compound	system	functional	remark	Ti 2p3/2 binding energy (referenced to the vacuum level of the adsorbate-free surface, calibrated to one measured line) [eV]
hydroxylated (001) surface of anatase TiO₂ with 4.7 terminal OH groups per nm²	Ti atom (in C11H19O2Ti; bonded to 2 O and 5 C, and to O of the surface) of the adsorbed product of the step O-Ti(C5Me5)(OMe)2* + H2O → O-Ti(C5Me5)(OH)(OMe)* + MeOH (earlier: Ti(C5Me5)(OMe)3 binds at O-H and loses OMe as MeOH), coverage 0.78 per nm²	HSE06 ΔSCF on r2SCAN+rVV10 geometries	its lab check passed, but had no case like this; the real surface's full reconstruction is left out; its calibration, in a metal, may not carry over; the product may have lower forms; less sure for a transition metal in a compound	462.46